Calculated properties

| Compound | Space group | Method | Lowest q = 0 optical phonon frequency ν_opt (minus sign if imaginary) [cm⁻¹] |
|---|---|---|---|
| rhombohedral Pb2SSe | R-3m | MACE-MPA-0 (machine-learned potential) | 37.57 |